Computed values

Q: What does r2SCAN+rVV10 give for the (001) surface plane of Ca3CuSi2 [Pnma]?
A: The surface energy is 0.96 J/m^2.

Q: What does r2SCAN give for the (321) surface plane of AlSbTi6 [Pm-3]?
A: The surface energy is 1.79 J/m^2.